Calculated properties

Crystal; Case; Method; Remark; d_min(As-Ni) at the As solute [Å]; d_min(As-Si) at the As solute [Å]; As solute charge from Bader analysis [e]; V_Vor(As solute) [Å^3]
As substituting for Si at the metastable form of the coincidence interface of Si-terminated NiSi2(111) with N-terminated TiN(111); most stable site, one solute atom per 0.88 nm², matched at 7:12 surface cells, rotated by 10.9°, TiN strained by -2.8% and -2.8%; r2SCAN; "an idealized interface, with no sites tried inside the TiN; the clean interface may be only metastable"; 2.29; 2.62; -0.16; 16.1